Task: estimate the r²SCAN result for Co7 Rh1 [P6̄m2].
Answer: unit-cell parameter a 5.041 angstrom, lattice constant c 4.060 angstrom, density ρ 9.580 g cm⁻³, mean distance to the closest neighbouring atom 2.479 angstrom, shortest bond length from Rh to its first coordination sphere 2.520 angstrom and longest Rh–neighbour distance in the first coordination sphere 2.521 angstrom

Task: estimate the r²SCAN result for Pb4 Se2 Sn1 Te3 [R3m].
Answer: unit-cell parameter a 4.497 angstrom, lattice constant c 55.03 angstrom, density ρ 7.692 g cm⁻³ and mean distance to the closest neighbouring atom 3.156 angstrom